First-principles data

Li<sub>14</sub>Mn<sub>2</sub>O<sub>9</sub> (P-3) ((0001) in-plane biaxial strain of +3%) was studied in rigid-ion Morse (force field), where its ΔE vs. the undeformed cell equals 7.338 meV per atom and its average of the two in-plane principal stresses (tension taken as positive) equals 3.900 GPa.
Within LDA, GeSi<sub>5</sub> (P3m1) ([11-20] axis strained uniaxially by -2.4%) is found to have a ΔE vs. the undeformed cell of 6.165 meV per atom and a uniaxial stress (+ tensile, − compressive) of -3.845 GPa.
LaAgIn<sub>5</sub> (P4/mmm) (-2.25% biaxial strain parallel to (001), zero out-of-plane strain) was studied in PET-MAD-S 1.6 (machine-learned potential), where its ΔE vs. the undeformed cell equals 8.715 meV per atom and its average of the two in-plane principal stresses (tension taken as positive) equals -2.577 GPa.
rock salt gallium mononitride (Fm-3m) (+1.5% biaxial strain parallel to (110), zero out-of-plane strain) was studied in PBEsol, where its ΔE vs. the undeformed cell equals 7.438 meV per atom and its average of the two in-plane principal stresses (tension taken as positive) equals 8.162 GPa.
Within r²SCAN, SrCoPdO6 (P-31m) (-1% uniaxial strain along [0001]) (remark: doubtful) is found to have a ΔE vs. the undeformed cell of 0.430 meV per atom.
Within MACE-MPA-0 (machine-learned potential), hcp copper ((0001) in-plane biaxial strain of +3%) is found to have a ΔE vs. the undeformed cell of 15.88 meV per atom and an average of the two in-plane principal stresses (tension taken as positive) of 6.509 GPa.
Within r²SCAN, tetramanganese nitride (Pm-3m) ([111] axis strained uniaxially by +0.8%) (remark: doubtful) is found to have a ΔE vs. the undeformed cell of 0.406 meV per atom and a uniaxial stress (+ tensile, − compressive) of 1.321 GPa.
Within SevenNet-l3i5 (machine-learned potential), HgZn<sub>4</sub>S<sub>2</sub>Se<sub>3</sub> (R3m) ((10-10) in-plane biaxial strain of -2.4%) is found to have a ΔE vs. the undeformed cell of 7.813 meV per atom and an average of the two in-plane principal stresses (tension taken as positive) of -2.248 GPa.